Relaxed structures from a DFT study of atomic N adsorbed on Ru(0001) precovered with 2.5 acac per nm²

They can include metastable forms and reference structures, such as a clean host or a free molecule. Learned potentials proposed many of the starting structures, and made any amorphous part.

A slab (C20H28NO8Ru100), relaxed in rev-vdW-DF2 with the first 50 atoms held:
157
Lattice="13.5531 0 0 -6.7765 11.7373 0 0 0 25" pbc="T T F"
Ru 0 1.565 6
Ru 2.711 1.565 6
Ru 5.421 1.565 6
Ru 8.132 1.565 6
Ru 10.842 1.565 6
Ru -1.355 3.912 6
Ru 1.355 3.912 6
Ru 4.066 3.912 6
Ru 6.777 3.912 6
Ru 9.487 3.912 6
Ru -2.711 6.26 6
Ru 0 6.26 6
Ru 2.711 6.26 6
Ru 5.421 6.26 6
Ru 8.132 6.26 6
Ru -4.066 8.607 6
Ru -1.355 8.607 6
Ru 1.355 8.607 6
Ru 4.066 8.607 6
Ru 6.776 8.607 6
Ru -5.421 10.955 6
Ru -2.711 10.955 6
Ru 0 10.955 6
Ru 2.711 10.955 6
Ru 5.421 10.955 6
Ru 1.355 0.782 8.138
Ru 4.066 0.782 8.138
Ru 6.777 0.782 8.138
Ru 9.487 0.782 8.138
Ru 12.198 0.782 8.138
Ru 0 3.13 8.138
Ru 2.711 3.13 8.138
Ru 5.421 3.13 8.138
Ru 8.132 3.13 8.138
Ru 10.843 3.13 8.138
Ru -1.355 5.477 8.138
Ru 1.355 5.477 8.138
Ru 4.066 5.477 8.138
Ru 6.777 5.477 8.138
Ru 9.487 5.477 8.138
Ru -2.711 7.825 8.138
Ru 0 7.825 8.138
Ru 2.711 7.825 8.138
Ru 5.421 7.825 8.138
Ru 8.132 7.825 8.138
Ru -4.066 10.172 8.138
Ru -1.355 10.172 8.138
Ru 1.355 10.172 8.138
Ru 4.066 10.172 8.138
Ru 6.777 10.172 8.138
Ru -4.077 8.598 10.246
Ru -5.431 10.944 10.245
Ru 0.018 10.951 10.25
Ru -0.02 1.564 10.259
Ru 2.721 1.575 10.254
Ru 5.438 1.576 10.269
Ru 8.135 1.566 10.262
Ru 10.854 1.558 10.251
Ru -1.365 3.907 10.288
Ru 1.361 3.917 10.265
Ru 4.076 3.918 10.321
Ru 6.754 3.91 10.285
Ru 9.492 3.912 10.285
Ru -2.714 6.259 10.254
Ru -0.002 6.27 10.268
Ru 2.712 6.263 10.283
Ru 5.416 6.263 10.286
Ru 8.139 6.264 10.277
Ru -1.355 8.596 10.28
Ru 1.352 8.607 10.306
Ru 4.064 8.602 10.277
Ru 6.775 8.598 10.291
Ru -2.714 10.953 10.268
Ru 2.71 10.96 10.282
Ru 5.424 10.967 10.294
Ru 1.389 0.786 12.289
Ru 4.05 0.771 12.287
Ru 0.077 3.19 12.346
Ru 8.124 3.161 12.299
Ru -1.364 5.448 12.312
Ru 9.506 5.445 12.318
Ru 1.309 5.49 12.313
Ru 4.06 10.14 12.315
Ru -4.047 10.185 12.3
Ru -1.351 10.205 12.281
Ru 6.768 0.788 12.447
Ru 9.434 0.761 12.368
Ru 2.639 3.118 12.361
Ru 5.426 3.07 12.392
Ru 10.832 3.221 12.394
Ru 6.814 5.445 12.363
Ru 4.041 5.477 12.402
Ru -2.692 7.832 12.427
Ru -0.045 7.829 12.385
Ru 2.708 7.838 12.372
Ru 5.422 7.837 12.35
Ru 8.179 7.812 12.356
Ru 1.374 10.214 12.38
Ru 6.799 10.184 12.356
Ru 12.265 0.765 12.531
N 10.718 1.625 13.434
O 1.26 2.788 14.099
H 7.392 5.512 14.204
C 1.149 1.388 14.319
C 6.157 0.171 14.438
C 6.561 1.611 14.444
O 5.567 2.535 14.401
C -1.917 7.639 14.421
O 5.433 7.639 14.392
O -0.618 8.006 14.388
C -2.936 8.757 14.386
O 6.879 10.37 14.384
C -0.273 1.004 14.546
C 5.298 6.342 14.496
O 2.698 7.715 14.459
O 8.388 7.902 14.471
O 1.215 10.358 14.506
C 4.006 5.698 14.601
C 6.058 11.388 14.636
H 5.099 0.082 14.734
C 2.784 6.457 14.728
H -2.458 9.7 14.688
H 8.201 2.975 14.867
C 6.498 5.551 14.933
H 4.275 10.17 14.866
H -0.899 1.756 15.044
H 3.996 4.691 15.03
H -1.581 5.567 14.958
C -4.235 8.54 15.03
H 3.162 1.3 15.092
C 0.244 10.9 15.085
H 6.246 4.525 15.218
H 0.698 6.346 15.211
C 2.158 0.922 15.347
H 8.549 1.281 15.283
C 7.757 2.043 15.266
H 1.55 4.736 15.252
H -3.243 6.126 15.27
C -2.186 6.429 15.293
C 4.797 11.008 15.371
H -4.605 11.562 15.386
H 10.886 0.118 15.482
C 1.628 5.816 15.45
H 6.988 6.112 15.748
H 1.889 1.31 16.349
H 7.425 2.254 16.301
H -1.89 6.658 16.335
C -4.462 8.988 16.445
H 5.081 10.624 16.367
H 1.82 5.941 16.534
C -0.03 10.518 16.51
H 8.043 9.291 16.573
H -1.034 10.066 16.578
H -3.786 9.805 16.73
H 0.712 9.788 16.854
H -4.257 8.135 17.116
H -0.032 11.41 17.157

A slab (C20H28NO8Ru100), relaxed in rev-vdW-DF2 with the first 50 atoms held:
157
Lattice="13.5531 0 0 -6.7765 11.7373 0 0 0 25" pbc="T T F"
Ru 0 1.565 6
Ru 2.711 1.565 6
Ru 5.421 1.565 6
Ru 8.132 1.565 6
Ru 10.842 1.565 6
Ru -1.355 3.912 6
Ru 1.355 3.912 6
Ru 4.066 3.912 6
Ru 6.777 3.912 6
Ru 9.487 3.912 6
Ru -2.711 6.26 6
Ru 0 6.26 6
Ru 2.711 6.26 6
Ru 5.421 6.26 6
Ru 8.132 6.26 6
Ru -4.066 8.607 6
Ru -1.355 8.607 6
Ru 1.355 8.607 6
Ru 4.066 8.607 6
Ru 6.776 8.607 6
Ru -5.421 10.955 6
Ru -2.711 10.955 6
Ru 0 10.955 6
Ru 2.711 10.955 6
Ru 5.421 10.955 6
Ru 1.355 0.782 8.138
Ru 4.066 0.782 8.138
Ru 6.777 0.782 8.138
Ru 9.487 0.782 8.138
Ru 12.198 0.782 8.138
Ru 0 3.13 8.138
Ru 2.711 3.13 8.138
Ru 5.421 3.13 8.138
Ru 8.132 3.13 8.138
Ru 10.843 3.13 8.138
Ru -1.355 5.477 8.138
Ru 1.355 5.477 8.138
Ru 4.066 5.477 8.138
Ru 6.777 5.477 8.138
Ru 9.487 5.477 8.138
Ru -2.711 7.825 8.138
Ru 0 7.825 8.138
Ru 2.711 7.825 8.138
Ru 5.421 7.825 8.138
Ru 8.132 7.825 8.138
Ru -4.066 10.172 8.138
Ru -1.355 10.172 8.138
Ru 1.355 10.172 8.138
Ru 4.066 10.172 8.138
Ru 6.777 10.172 8.138
Ru -4.079 8.605 10.246
Ru -5.432 10.944 10.246
Ru -0.015 1.563 10.266
Ru 2.721 1.568 10.259
Ru 5.436 1.573 10.271
Ru 8.135 1.565 10.26
Ru 10.858 1.561 10.252
Ru -1.365 3.909 10.29
Ru 1.361 3.917 10.266
Ru 4.074 3.916 10.317
Ru 6.756 3.907 10.282
Ru 9.493 3.91 10.288
Ru -2.714 6.257 10.263
Ru -0.001 6.266 10.269
Ru 2.717 6.263 10.278
Ru 5.415 6.263 10.278
Ru 8.136 6.255 10.273
Ru -1.365 8.586 10.262
Ru 1.352 8.61 10.302
Ru 4.059 8.603 10.27
Ru 6.767 8.602 10.286
Ru -2.703 10.957 10.282
Ru 0.016 10.957 10.255
Ru 2.718 10.959 10.275
Ru 5.426 10.967 10.294
Ru 1.396 0.779 12.299
Ru 4.065 0.769 12.299
Ru 8.12 3.16 12.302
Ru 6.805 5.443 12.348
Ru -1.353 5.46 12.327
Ru 1.311 5.504 12.299
Ru 9.515 5.455 12.326
Ru 5.391 7.837 12.345
Ru 8.14 7.792 12.341
Ru -1.312 10.132 12.298
Ru 4.064 10.138 12.313
Ru -4.04 10.182 12.334
Ru 6.772 0.787 12.445
Ru 9.449 0.77 12.36
Ru 2.643 3.115 12.359
Ru 5.423 3.066 12.384
Ru 0.078 3.2 12.354
Ru 10.838 3.229 12.398
Ru 4.04 5.474 12.4
Ru -2.758 7.801 12.427
Ru -0.036 7.846 12.364
Ru 2.694 7.837 12.366
Ru 1.398 10.23 12.368
Ru 6.793 10.182 12.362
Ru 12.269 0.769 12.535
N 10.724 1.635 13.438
O 1.272 2.804 14.102
O -0.884 8.964 14.129
H 7.281 5.549 14.228
C 1.16 1.404 14.327
C -3.306 8.961 14.25
O 5.541 2.553 14.4
C 5.152 6.31 14.445
O 5.272 7.618 14.383
C -2.022 8.229 14.372
H -3.136 10.067 14.37
O 6.87 10.381 14.396
C 6.275 0.251 14.481
C -0.264 1.021 14.549
C 6.582 1.685 14.466
O 2.417 7.555 14.472
O 8.192 7.804 14.472
O 1.359 10.46 14.505
C 3.863 5.646 14.6
C 6.058 11.409 14.642
H 5.223 0.062 14.744
H 8.183 3.149 14.739
C 6.358 5.534 14.909
H 4.271 10.205 14.894
H -0.89 1.778 15.04
C 2.696 6.421 14.963
C -4.473 8.491 15.021
H 3.173 1.304 15.108
H 6.118 4.494 15.148
H 3.914 4.65 15.05
H -1.03 6.473 15.111
C 0.417 11.012 15.115
H 8.617 1.495 15.232
C 7.791 2.219 15.202
C 2.16 0.954 15.372
C -1.853 7.141 15.404
C 4.799 11.043 15.389
H 10.892 0.157 15.494
H -2.765 6.533 15.494
H -4.62 11.597 15.454
H 1.318 4.926 15.599
H 6.783 6.073 15.772
C 1.778 5.848 16.005
H 7.492 2.483 16.235
H 0.995 6.57 16.261
H 1.895 1.384 16.359
H -1.612 7.582 16.391
H 5.088 10.671 16.389
C -4.638 8.845 16.467
H -5.346 9.689 16.519
C 0.246 10.715 16.576
H -0.811 10.494 16.789
H 2.34 5.553 16.904
H -3.69 9.139 16.936
H 0.877 9.867 16.868
H 8.461 8.005 17.011
H 0.514 11.604 17.172

A slab (C20H28NO8Ru100), relaxed in rev-vdW-DF2 with the first 50 atoms held:
157
Lattice="13.5531 0 0 -6.7765 11.7373 0 0 0 25" pbc="T T F"
Ru 0 1.565 6
Ru 2.711 1.565 6
Ru 5.421 1.565 6
Ru 8.132 1.565 6
Ru 10.842 1.565 6
Ru -1.355 3.912 6
Ru 1.355 3.912 6
Ru 4.066 3.912 6
Ru 6.777 3.912 6
Ru 9.487 3.912 6
Ru -2.711 6.26 6
Ru 0 6.26 6
Ru 2.711 6.26 6
Ru 5.421 6.26 6
Ru 8.132 6.26 6
Ru -4.066 8.607 6
Ru -1.355 8.607 6
Ru 1.355 8.607 6
Ru 4.066 8.607 6
Ru 6.776 8.607 6
Ru -5.421 10.955 6
Ru -2.711 10.955 6
Ru 0 10.955 6
Ru 2.711 10.955 6
Ru 5.421 10.955 6
Ru 1.355 0.782 8.138
Ru 4.066 0.782 8.138
Ru 6.777 0.782 8.138
Ru 9.487 0.782 8.138
Ru 12.198 0.782 8.138
Ru 0 3.13 8.138
Ru 2.711 3.13 8.138
Ru 5.421 3.13 8.138
Ru 8.132 3.13 8.138
Ru 10.843 3.13 8.138
Ru -1.355 5.477 8.138
Ru 1.355 5.477 8.138
Ru 4.066 5.477 8.138
Ru 6.777 5.477 8.138
Ru 9.487 5.477 8.138
Ru -2.711 7.825 8.138
Ru 0 7.825 8.138
Ru 2.711 7.825 8.138
Ru 5.421 7.825 8.138
Ru 8.132 7.825 8.138
Ru -4.066 10.172 8.138
Ru -1.355 10.172 8.138
Ru 1.355 10.172 8.138
Ru 4.066 10.172 8.138
Ru 6.777 10.172 8.138
Ru -0.015 1.557 10.264
Ru 2.718 1.571 10.257
Ru 5.432 1.572 10.271
Ru 8.13 1.561 10.259
Ru 10.854 1.56 10.257
Ru -1.37 3.915 10.27
Ru 1.362 3.913 10.256
Ru 4.069 3.917 10.32
Ru 6.752 3.91 10.279
Ru 9.487 3.905 10.281
Ru -2.718 6.263 10.266
Ru -0.012 6.267 10.26
Ru 2.712 6.263 10.278
Ru 5.413 6.261 10.288
Ru 8.136 6.264 10.28
Ru -4.063 8.596 10.277
Ru -1.361 8.604 10.288
Ru 1.358 8.614 10.287
Ru 4.059 8.602 10.272
Ru 6.777 8.603 10.288
Ru -5.432 10.944 10.252
Ru 0.01 10.95 10.253
Ru -2.701 10.956 10.268
Ru 2.708 10.956 10.278
Ru 5.423 10.967 10.294
Ru 1.394 0.788 12.315
Ru 4.053 0.771 12.29
Ru 8.1 3.134 12.29
Ru 0.07 3.191 12.334
Ru 9.497 5.436 12.35
Ru -1.322 5.467 12.308
Ru 1.301 5.497 12.302
Ru -0.007 7.818 12.316
Ru 5.417 7.843 12.344
Ru 8.168 7.815 12.34
Ru 4.053 10.139 12.314
Ru -4.028 10.206 12.317
Ru -1.35 10.178 12.299
Ru 9.423 0.749 12.361
Ru 2.636 3.118 12.36
Ru 5.42 3.074 12.386
Ru 10.844 3.195 12.366
Ru 6.79 5.447 12.354
Ru 4.032 5.479 12.404
Ru 2.695 7.839 12.363
Ru 1.351 10.198 12.393
Ru 6.787 10.188 12.358
Ru 6.762 0.785 12.454
Ru 12.26 0.763 12.534
Ru -2.662 7.808 12.479
N 10.71 1.62 13.422
O 1.216 2.83 14.084
H 7.409 5.59 14.155
C 1.116 1.432 14.346
O 8.534 7.798 14.338
C 6.587 1.684 14.448
O 5.591 2.602 14.402
O 5.414 7.675 14.385
C -3.758 8.223 14.421
H -4.195 10.38 14.402
O 6.841 10.398 14.381
C 6.195 0.251 14.471
C -0.308 1.036 14.547
O 9.731 5.244 14.476
C 5.304 6.375 14.483
O 2.654 7.69 14.459
O 1.175 10.347 14.535
C 4.023 5.709 14.608
C 6.026 11.417 14.637
C 2.785 6.436 14.734
C -2.641 7.308 14.669
H 5.138 0.153 14.765
H 8.247 3.068 14.787
C 6.526 5.607 14.893
H 4.238 10.206 14.876
H -0.945 1.783 15.041
H 4.04 4.701 15.034
C -2.886 5.928 14.998
C -3.637 9.61 14.999
H 0.686 6.18 15.105
H -2.597 9.93 15.126
C 0.278 10.986 15.133
H 3.11 1.284 15.2
H 8.599 1.383 15.239
C 7.808 2.145 15.216
H 6.301 4.582 15.201
H -1.776 7.754 15.166
H 1.648 4.676 15.355
C 4.769 11.038 15.382
H 10.863 0.149 15.508
C 2.061 1.084 15.477
H -1.326 4.57 15.491
C 1.643 5.77 15.458
H 7.043 6.19 15.675
H 1.945 0.038 15.78
C -2.039 5.227 16.024
H -4.169 9.625 15.969
H 1.816 1.721 16.349
H 7.504 2.395 16.252
H 5.067 10.644 16.37
H 1.749 6.025 16.53
H 10.873 4.575 16.635
C 0.075 10.715 16.596
H -1.476 5.92 16.661
H -0.971 10.423 16.784
H 0.751 9.92 16.936
H 0.249 11.634 17.179

A slab (C20H28NO8Ru100), relaxed in rev-vdW-DF2 with the first 50 atoms held:
157
Lattice="13.5531 0 0 -6.7765 11.7373 0 0 0 25" pbc="T T F"
Ru 0 1.565 6
Ru 2.711 1.565 6
Ru 5.421 1.565 6
Ru 8.132 1.565 6
Ru 10.842 1.565 6
Ru -1.355 3.912 6
Ru 1.355 3.912 6
Ru 4.066 3.912 6
Ru 6.777 3.912 6
Ru 9.487 3.912 6
Ru -2.711 6.26 6
Ru 0 6.26 6
Ru 2.711 6.26 6
Ru 5.421 6.26 6
Ru 8.132 6.26 6
Ru -4.066 8.607 6
Ru -1.355 8.607 6
Ru 1.355 8.607 6
Ru 4.066 8.607 6
Ru 6.776 8.607 6
Ru -5.421 10.955 6
Ru -2.711 10.955 6
Ru 0 10.955 6
Ru 2.711 10.955 6
Ru 5.421 10.955 6
Ru 1.355 0.782 8.138
Ru 4.066 0.782 8.138
Ru 6.777 0.782 8.138
Ru 9.487 0.782 8.138
Ru 12.198 0.782 8.138
Ru 0 3.13 8.138
Ru 2.711 3.13 8.138
Ru 5.421 3.13 8.138
Ru 8.132 3.13 8.138
Ru 10.843 3.13 8.138
Ru -1.355 5.477 8.138
Ru 1.355 5.477 8.138
Ru 4.066 5.477 8.138
Ru 6.777 5.477 8.138
Ru 9.487 5.477 8.138
Ru -2.711 7.825 8.138
Ru 0 7.825 8.138
Ru 2.711 7.825 8.138
Ru 5.421 7.825 8.138
Ru 8.132 7.825 8.138
Ru -4.066 10.172 8.138
Ru -1.355 10.172 8.138
Ru 1.355 10.172 8.138
Ru 4.066 10.172 8.138
Ru 6.777 10.172 8.138
Ru -0.015 1.557 10.264
Ru 2.718 1.571 10.258
Ru 5.432 1.571 10.271
Ru 8.13 1.561 10.259
Ru 10.854 1.56 10.257
Ru -1.37 3.915 10.27
Ru 1.362 3.913 10.256
Ru 4.069 3.917 10.32
Ru 6.752 3.91 10.279
Ru 9.487 3.905 10.281
Ru -2.718 6.263 10.266
Ru -0.012 6.267 10.26
Ru 2.712 6.263 10.278
Ru 5.413 6.261 10.288
Ru 8.136 6.264 10.28
Ru -4.063 8.596 10.277
Ru -1.361 8.604 10.288
Ru 1.358 8.614 10.287
Ru 4.059 8.602 10.272
Ru 6.777 8.603 10.288
Ru -5.432 10.944 10.252
Ru 0.011 10.949 10.253
Ru -2.701 10.956 10.268
Ru 2.708 10.956 10.279
Ru 5.423 10.967 10.294
Ru 1.393 0.788 12.316
Ru 4.053 0.771 12.29
Ru 8.1 3.134 12.29
Ru 0.071 3.191 12.335
Ru 9.497 5.436 12.349
Ru -1.322 5.467 12.308
Ru 1.302 5.497 12.302
Ru -0.007 7.817 12.316
Ru 5.417 7.843 12.344
Ru 8.168 7.815 12.34
Ru 4.053 10.139 12.314
Ru -4.028 10.206 12.317
Ru -1.35 10.178 12.299
Ru 9.422 0.749 12.362
Ru 2.636 3.118 12.361
Ru 5.42 3.073 12.387
Ru 10.844 3.195 12.366
Ru 6.79 5.447 12.354
Ru 4.032 5.479 12.405
Ru 2.695 7.838 12.364
Ru 1.351 10.198 12.394
Ru 6.787 10.188 12.358
Ru 6.762 0.786 12.453
Ru 12.26 0.763 12.534
Ru -2.662 7.808 12.479
N 10.71 1.62 13.422
O 1.215 2.83 14.084
H 7.41 5.59 14.155
C 1.115 1.432 14.346
O 8.534 7.798 14.338
C 6.587 1.68 14.447
O 5.595 2.602 14.402
O 5.414 7.673 14.384
C -3.757 8.222 14.421
H -4.191 10.381 14.403
O 6.84 10.398 14.381
C 6.187 0.248 14.467
C -0.309 1.035 14.547
O 9.728 5.244 14.476
C 5.304 6.374 14.483
O 2.653 7.688 14.46
O 1.167 10.343 14.535
C 4.023 5.707 14.609
C 6.025 11.417 14.636
C 2.786 6.435 14.735
C -2.642 7.305 14.669
H 5.128 0.158 14.76
H 8.248 3.057 14.803
C 6.526 5.606 14.892
H 4.238 10.204 14.875
H -0.946 1.782 15.041
H 4.04 4.7 15.035
C -2.888 5.926 14.998
C -3.635 9.608 15
H 0.687 6.184 15.116
H -2.594 9.926 15.129
C 0.263 10.978 15.129
H 3.108 1.284 15.2
H 8.596 1.368 15.242
C 7.807 2.132 15.223
H 6.302 4.58 15.2
H -1.776 7.752 15.167
H 1.645 4.675 15.352
C 4.768 11.037 15.38
H 10.861 0.147 15.505
C 2.06 1.083 15.478
H -1.323 4.574 15.488
C 1.645 5.769 15.462
H 7.043 6.188 15.675
H 1.943 0.037 15.78
C -2.041 5.224 16.023
H -4.168 9.623 15.97
H 7.5 2.373 16.261
H 1.814 1.719 16.35
H 5.065 10.644 16.369
H 1.757 6.017 16.535
H 10.873 4.565 16.627
C 0.056 10.704 16.591
H -1.483 5.915 16.666
H -1.011 10.534 16.805
H 0.65 9.837 16.908
H 0.354 11.589 17.178

A slab (C20H28O8Ru100), relaxed in rev-vdW-DF2 with the first 50 atoms held:
156
Lattice="13.5531 0 0 -6.7765 11.7373 0 0 0 25" pbc="T T F"
Ru 0 1.565 6
Ru 2.711 1.565 6
Ru 5.421 1.565 6
Ru 8.132 1.565 6
Ru 10.842 1.565 6
Ru -1.355 3.912 6
Ru 1.355 3.912 6
Ru 4.066 3.912 6
Ru 6.777 3.912 6
Ru 9.487 3.912 6
Ru -2.711 6.26 6
Ru 0 6.26 6
Ru 2.711 6.26 6
Ru 5.421 6.26 6
Ru 8.132 6.26 6
Ru -4.066 8.607 6
Ru -1.355 8.607 6
Ru 1.355 8.607 6
Ru 4.066 8.607 6
Ru 6.776 8.607 6
Ru -5.421 10.955 6
Ru -2.711 10.955 6
Ru 0 10.955 6
Ru 2.711 10.955 6
Ru 5.421 10.955 6
Ru 1.355 0.782 8.138
Ru 4.066 0.782 8.138
Ru 6.777 0.782 8.138
Ru 9.487 0.782 8.138
Ru 12.198 0.782 8.138
Ru 0 3.13 8.138
Ru 2.711 3.13 8.138
Ru 5.421 3.13 8.138
Ru 8.132 3.13 8.138
Ru 10.843 3.13 8.138
Ru -1.355 5.477 8.138
Ru 1.355 5.477 8.138
Ru 4.066 5.477 8.138
Ru 6.777 5.477 8.138
Ru 9.487 5.477 8.138
Ru -2.711 7.825 8.138
Ru 0 7.825 8.138
Ru 2.711 7.825 8.138
Ru 5.421 7.825 8.138
Ru 8.132 7.825 8.138
Ru -4.066 10.172 8.138
Ru -1.355 10.172 8.138
Ru 1.355 10.172 8.138
Ru 4.066 10.172 8.138
Ru 6.777 10.172 8.138
Ru -4.081 8.605 10.247
Ru -0.006 1.569 10.253
Ru 2.724 1.57 10.257
Ru 5.439 1.575 10.273
Ru 8.139 1.563 10.259
Ru 10.859 1.563 10.285
Ru -1.366 3.914 10.27
Ru 1.355 3.913 10.273
Ru 4.07 3.913 10.321
Ru 6.765 3.899 10.281
Ru 9.488 3.91 10.278
Ru -2.713 6.258 10.267
Ru -0.001 6.269 10.268
Ru 2.719 6.263 10.279
Ru 5.415 6.261 10.282
Ru 8.137 6.251 10.273
Ru -1.365 8.585 10.262
Ru 1.352 8.61 10.303
Ru 4.06 8.608 10.276
Ru 6.768 8.597 10.286
Ru -5.433 10.945 10.251
Ru -2.704 10.957 10.282
Ru 0.014 10.957 10.258
Ru 2.712 10.963 10.267
Ru 5.428 10.957 10.277
Ru 1.391 0.776 12.305
Ru 4.057 0.768 12.299
Ru 9.53 0.803 12.316
Ru 8.189 3.122 12.312
Ru 10.833 3.15 12.33
Ru 9.523 5.443 12.321
Ru -1.352 5.455 12.321
Ru 1.31 5.506 12.299
Ru 5.393 7.833 12.346
Ru 8.143 7.789 12.342
Ru -1.312 10.133 12.296
Ru -4.042 10.185 12.339
Ru 4.056 10.197 12.313
Ru 6.768 0.79 12.441
Ru 12.216 0.783 12.437
Ru 2.633 3.115 12.367
Ru 5.426 3.071 12.384
Ru 0.037 3.183 12.35
Ru 6.805 5.436 12.351
Ru 4.036 5.47 12.402
Ru -2.76 7.801 12.426
Ru -0.035 7.844 12.367
Ru 2.694 7.833 12.365
Ru 1.395 10.237 12.363
Ru 6.783 10.181 12.356
O 1.174 2.793 14.104
O -0.887 8.953 14.128
H 7.305 5.544 14.21
C -3.307 8.989 14.248
C 1.02 1.401 14.322
O 5.55 2.561 14.4
C 5.172 6.311 14.448
O 5.287 7.619 14.384
C -2.031 8.227 14.366
H -3.106 10.082 14.396
O 6.73 10.408 14.386
C 6.25 0.246 14.469
C -0.423 1.045 14.495
C 6.578 1.68 14.458
O 2.434 7.55 14.473
O 8.198 7.821 14.473
O 1.344 10.471 14.491
C 3.886 5.644 14.604
C 5.902 11.433 14.585
H 5.196 0.079 14.739
H 8.184 3.125 14.787
H 4.108 10.217 14.804
C 6.383 5.536 14.899
H 12.503 1.806 14.98
C 2.709 6.41 14.954
C -4.481 8.535 15.012
H 6.145 4.498 15.149
H 3.939 4.647 15.053
H -1.058 6.471 15.128
C 0.383 10.999 15.098
H 3.002 1.247 15.17
H 8.603 1.452 15.237
C 7.785 2.187 15.221
C 4.62 11.07 15.295
H 10.703 0.181 15.363
C 1.974 0.923 15.4
C -1.882 7.144 15.407
H 1.325 4.901 15.549
H -2.798 6.542 15.487
H -4.838 11.566 15.477
H 6.823 6.083 15.751
C 1.775 5.82 15.972
H 0.983 6.536 16.221
H 7.477 2.416 16.261
H 4.875 10.717 16.313
H 1.685 1.357 16.378
H -1.652 7.59 16.395
C -4.672 8.915 16.45
H 7.966 9.524 16.521
C 0.195 10.671 16.55
H 0.799 9.797 16.823
H -0.869 10.477 16.757
H 2.322 5.518 16.879
H -3.817 9.473 16.852
H 8.719 8.006 17.05
H 0.49 11.536 17.168
